Q: What does r2SCAN+rVV10 give for Sr₃Pt₄Sb₄ (#71)?
A: The Im ε_inter at ħω = 0.5 eV is 40, the Im ε_inter at ħω = 0.75 eV is 29, the Im ε_inter at ħω = 1 eV is 28, the Im ε_inter at ħω = 1.25 eV is 27, the Im ε_inter at ħω = 1.5 eV is 21 and the Im ε_inter at ħω = 2 eV is 12.

Q: What does DFT-r2SCAN give for Sc₄MgRhIr₂ (#166)?
A: The Im ε_inter at ħω = 0.5 eV is 23, the Im ε_inter at ħω = 0.75 eV is 25, the Im ε_inter at ħω = 1 eV is 47, the Im ε_inter at ħω = 1.25 eV is 43, the Im ε_inter at ħω = 1.5 eV is 27 and the Im ε_inter at ħω = 2 eV is 16.

Task: estimate the DFT-r2SCAN result for NiRuIrPt (#99).
Answer: Im ε_inter at ħω = 3 eV 18 and Im ε_inter at ħω = 5 eV 5.7

Task: estimate the DFT-r2SCAN result for IrPdSi₂ (#26).
Answer: Im ε_inter at ħω = 3 eV 17 and Im ε_inter at ħω = 5 eV 10

Q: What does DFT-r2SCAN give for La₂Pt₃Ge (#69)?
A: The Im ε_inter at ħω = 3 eV is 15 and the Im ε_inter at ħω = 5 eV is 8.5.

Task: estimate the DFT-r2SCAN result for B2 RhAl (Pm-3m).
Answer: Im ε_inter at ħω = 0.5 eV 12, Im ε_inter at ħω = 0.75 eV 21, Im ε_inter at ħω = 1 eV 21, Im ε_inter at ħω = 1.25 eV 19, Im ε_inter at ħω = 1.5 eV 17 and Im ε_inter at ħω = 2 eV 14

Task: estimate the DFT-r2SCAN result for Pt2NbGe (Pmma).
Answer: Im ε_inter at ħω = 0.5 eV 55, Im ε_inter at ħω = 0.75 eV 51, Im ε_inter at ħω = 1 eV 45, Im ε_inter at ħω = 1.25 eV 36, Im ε_inter at ħω = 1.5 eV 29 and Im ε_inter at ħω = 2 eV 25

Task: estimate the DFT-r2SCAN result for YbCd3O4 (Cmmm).
Answer: Im ε_inter at ħω = 0.5 eV 5.0, Im ε_inter at ħω = 0.75 eV 1.7, Im ε_inter at ħω = 1 eV 1.6, Im ε_inter at ħω = 1.25 eV 1.1, Im ε_inter at ħω = 1.5 eV 0.96 and Im ε_inter at ħω = 2 eV 0.60

Task: estimate the DFT-r2SCAN result for Ca₂Pd₄GeSi₃ (#115).
Answer: Im ε_inter at ħω = 3 eV 4.1 and Im ε_inter at ħω = 5 eV 6.4

Q: What does DFT-r2SCAN give for AuSc4Se2S (P2/m)?
A: The Im ε_inter at ħω = 3 eV is 4.1 and the Im ε_inter at ħω = 5 eV is 7.7.

Q: What does DFT-r2SCAN give for AgBiSn₂S₄ (#10)?
A: The Im ε_inter at ħω = 3 eV is 14 and the Im ε_inter at ħω = 5 eV is 6.9.

Task: estimate the DFT-r2SCAN result for Ba₂MoN₃ (#64).
Answer: Im ε_inter at ħω = 0.5 eV 18, Im ε_inter at ħω = 0.75 eV 10, Im ε_inter at ħω = 1 eV 6.6, Im ε_inter at ħω = 1.25 eV 7.4, Im ε_inter at ħω = 1.5 eV 3.3 and Im ε_inter at ħω = 2 eV 1.6

Q: What does DFT-r2SCAN give for TaNb4Sn (C2/m)?
A: The Im ε_inter at ħω = 3 eV is 19 and the Im ε_inter at ħω = 5 eV is 15.

Task: estimate the DFT-r2SCAN result for HfIr2Zn (Fm-3m).
Answer: Im ε_inter at ħω = 3 eV 15 and Im ε_inter at ħω = 5 eV 14

Q: What does DFT-r2SCAN give for V₂Co₉Zn (#123)?
A: The Im ε_inter at ħω = 3 eV is 25 and the Im ε_inter at ħω = 5 eV is 5.9.

Task: estimate the r2SCAN+rVV10 result for In₄SbTe₃ (#139).
Answer: Im ε_inter at ħω = 0.5 eV 17, Im ε_inter at ħω = 0.75 eV 5.4, Im ε_inter at ħω = 1 eV 4.8, Im ε_inter at ħω = 1.25 eV 5.2, Im ε_inter at ħω = 1.5 eV 7.7 and Im ε_inter at ħω = 2 eV 19

Q: What does DFT-r2SCAN give for Ni₄GaSi (#26)?
A: The Im ε_inter at ħω = 3 eV is 9.5 and the Im ε_inter at ħω = 5 eV is 9.3.

Task: estimate the DFT-r2SCAN result for Zr₂TaB₆ (#191).
Answer: Im ε_inter at ħω = 3 eV 14 and Im ε_inter at ħω = 5 eV 8.8

Task: estimate the DFT-r2SCAN result for LaGa2Al (Ama2).
Answer: Im ε_inter at ħω = 0.5 eV 40, Im ε_inter at ħω = 0.75 eV 39, Im ε_inter at ħω = 1 eV 39, Im ε_inter at ħω = 1.25 eV 42, Im ε_inter at ħω = 1.5 eV 44 and Im ε_inter at ħω = 2 eV 27

Q: What does DFT-r2SCAN give for Y₂Pd₄InSn₃ (#115)?
A: The Im ε_inter at ħω = 0.5 eV is 55, the Im ε_inter at ħω = 0.75 eV is 32, the Im ε_inter at ħω = 1 eV is 23, the Im ε_inter at ħω = 1.25 eV is 17, the Im ε_inter at ħω = 1.5 eV is 13 and the Im ε_inter at ħω = 2 eV is 10.

Q: What does DFT-r2SCAN give for Pt₃AgGa₂ (#123)?
A: The Im ε_inter at ħω = 0.5 eV is 22, the Im ε_inter at ħω = 0.75 eV is 21, the Im ε_inter at ħω = 1 eV is 23, the Im ε_inter at ħω = 1.25 eV is 21, the Im ε_inter at ħω = 1.5 eV is 17 and the Im ε_inter at ħω = 2 eV is 13.

Task: estimate the DFT-r2SCAN result for LiLa4Cd3 (I4/mmm).
Answer: Im ε_inter at ħω = 3 eV 7.3 and Im ε_inter at ħω = 5 eV 5.1

Q: What does r2SCAN+rVV10 give for Ta₂RhSe₆ (#12)?
A: The Im ε_inter at ħω = 0.5 eV is 11, the Im ε_inter at ħω = 0.75 eV is 9.5, the Im ε_inter at ħω = 1 eV is 6.9, the Im ε_inter at ħω = 1.25 eV is 4.8, the Im ε_inter at ħω = 1.5 eV is 5.9 and the Im ε_inter at ħω = 2 eV is 8.9.

Task: estimate the DFT-r2SCAN result for Ti₆FeGa₂ (#189).
Answer: Im ε_inter at ħω = 0.5 eV 62, Im ε_inter at ħω = 0.75 eV 38, Im ε_inter at ħω = 1 eV 29, Im ε_inter at ħω = 1.25 eV 25, Im ε_inter at ħω = 1.5 eV 24 and Im ε_inter at ħω = 2 eV 20